Calculated properties

At the scalar-relativistic PBE0 level, the cobalt–rhenium neutral-atom pair in isolation (lowest electronic state found, relative to the separated-atom limit) (remark: not checked against measurements; lacks spin-orbit coupling, which matters here) shows an interaction potential at an internuclear distance of 1.6 Å of 4.829 eV, an interaction potential at an internuclear distance of 1.8 Å of 1.069 eV and an interaction potential at an internuclear distance of 2 Å of -0.685 eV.
At the r²SCAN+rVV10 level, the Pd(111)/w-GaN(0001)/Pd(111) capacitor in short circuit (film thickness 8 cation planes, face-centered cubic palladium strained in-plane to match the film, atomically sharp interfaces, single-domain state) (remark: not checked against measurements) shows a polarisation perpendicular to the film for its central atomic structure at E = 0, relative to the h-BN-like layered phase of 133.3 μC/cm2, a displacement field D in the middle of the film of 132.7 μC/cm2, a through-thickness strain in the middle of the film relative to bulk strained to the same in-plane lattice of -0.1 % and a mean out-of-plane polar cation–anion off-centring in the bulk material of 0.64 Å.
At the transition-state theory on optB88-vdW//r²SCAN+rVV10 level, the reaction CF3C2H4SH → C3H4F3S* + H* (by S-H scission) on a-Al2O3 (7.2 OH/nm²) (A = 1.11 nm², P = 10 Pa) (remark: r2SCAN+rVV10 missed its lab check on sticking probabilities; a lower path may exist; one patch of a glass that a learned potential made; the product can fall back, so it assumes a further step that takes 1 s; the slab has a lower form; with estimated vibrations) shows a log10 of the net turnover frequency in s⁻¹ at 150 °C, neglecting competing reactions of -7.9, a log10 of the net turnover frequency in s⁻¹ at 250 °C, neglecting competing reactions of -9.2, a log10 of the net turnover frequency in s⁻¹ at 350 °C, neglecting competing reactions of -10.2 and a log10 of the net turnover frequency in s⁻¹ at 450 °C, neglecting competing reactions of -10.8.
At the ωB97M-V without VV10//ωB97X-D3(BJ) level, gaseous V(NEtMe) (name: (ethylmethylamido)vanadium) shows a total dipole moment of 0.60 D.